* monoclinic hafnia, Ni_{Hf} center, +2 charge state, S = 1, near-C1 symmetry: PBEsol on HSE06 geometries (remark: a lower, rearranged state exists) sum of Hf atomic spin populations -0.06 electrons, sum of Ni atomic spin populations 0.01 electrons, sum of O atomic spin populations 2.05 electrons